r2SCAN gives Ta₄CN₃ in #221 (remark: has imaginary modes) a min. phonon freq. (imag. as negative) of -192 cm^-1 and a maximum phonon frequency of 642 cm^-1.